First-principles data

At the r2SCAN meta-GGA level, the (210) surface of ScRuB2 [Pnma, orthorhombic] shows a surface energy of 2.5 J/m². According to r2SCAN meta-GGA, In2AlN3 [P63mc] has a largest coupling of a longitudinal thickness vibration of 2.9 %, a largest longitudinal piezoelectric strain coefficient of 5.0 pC/N, a largest longitudinal piezoelectric stress coefficient of 0.96 C/m², a largest transverse coefficient e31,f of a clamped film of 0.86 C/m², a largest longitudinal piezoelectric voltage coefficient of 46.7 mV m/N and a largest harvesting figure e31,f²/ε of 7.2 GPa. At the r2SCAN meta-GGA level, Sr4GaSi3 [Pmm2, orthorhombic] shows a spin polarisation of the current, negative for the minority spin of 0.00 %, a lowest plasma frequency of any direction of 0.35 eV, a highest plasma frequency of any direction of 2.78 eV, a resistivity times mean free path of 50.3 10⁻¹⁶ Ω m², a resistivity times mean free path, along the best axis of 30.4 10⁻¹⁶ Ω m² and a root-mean-square Fermi velocity of 4.70 10⁵ m/s. According to r2SCAN meta-GGA, the (110) surface of Mg3ZnS4 [P-43m] has a surface energy of 0.6 J/m². At the r2SCAN meta-GGA level, Sr3Rh2O7 [I4/mmm, tetragonal] shows a ratio of the second-greatest to the greatest of the three principal plasma energies of 1, a share of sunlight that a flat surface absorbs of 68 %, a transmittance of daylight through a film 10 nm thick of 60 %, a plasmonic quality −ε1/ε2 at 633 nm of 0.00, a reflectance at 633 nm of 25 % and a contrast of the reflectance between polarisations at 633 nm of 4 points. At the r2SCAN meta-GGA level, Ag2HgSnSeS3 [Cm, monoclinic] shows a density of 5.78 g/cm³, an energy above competing phases of 6 meV/atom and a cohesive energy of 2.91 eV/atom. According to r2SCAN+rVV10, Mg3Ga2S6 [R3, rhombohedral] has a calculated band gap of 2.6 eV. At the r2SCAN meta-GGA level, Sr2Sc2Sn2O [I4/mmm, tetragonal] (remark: without scattering by electrons; metallic, and in good metals electrons carry most of the heat; the lattice part leaves out scattering by electrons, so may be too high) shows a lattice thermal conductivity along a at 300 K by the Boltzmann equation in r2SCAN of 6.08 W/(m K), a lattice thermal conductivity along b at 300 K by the Boltzmann equation in r2SCAN of 6.08 W/(m K), a lattice thermal conductivity along c at 300 K by the Boltzmann equation in r2SCAN of 1.87 W/(m K), a mean lattice thermal conductivity with one isotope of each element at 300 K by the Boltzmann equation in r2SCAN of 4.75 W/(m K) and a lattice thermal conductivity in its best direction at 300 K by the Boltzmann equation in r2SCAN of 6.08 W/(m K).